Calculated properties

According to derived from r2SCAN and from diffusion Monte Carlo on cohesion (with LDA's fixed nodes), beta-B2O3 (Cmc21) has a cohesive energy per volume by diffusion Monte Carlo of 0.899 eV/Å³.

According to derived from r2SCAN and from diffusion Monte Carlo on cohesion (with LDA's fixed nodes), Sc2O2Se (P63/mmc) has a cohesive energy per volume by diffusion Monte Carlo of 0.443 eV/Å³.